RS-DDH run on Rb4HfSe4 (space group I-42m), +2.25% biaxial strain in the (001) plane, other dimensions held finished: calculated E_gap = 4.23 eV